Calculated properties

1. (0 1 0)-oriented TaPt surface in Cmcm, 10.4 Å film: DFT-r2SCAN theoretical band gap 0.00 eV [measured: bulk TaPt (phase not stated): band gap = 0 eV (a metal, no gap)]
2. In3Ga2N5 in I-4m2, Al atom occupying a Ga lattice site (Al_Ga), 1 in 10: DFT-r2SCAN substitution energy -1.82 eV
3. In3GaAl2As6 in Cm, neutral Al antisite on the As site (Al_As) (next to 1 Al and 3 In), 36-atom cell, from the pure elements: MACE-MPA-0 (machine-learned potential) defect formation energy 1.84 eV
4. Y3NiIn3Sn2 in P-62m, (10-10) surface, 19.5 Å film: vdW-DF2 density of states within about 0.2 eV of the Fermi level 0.524 states/eV per atom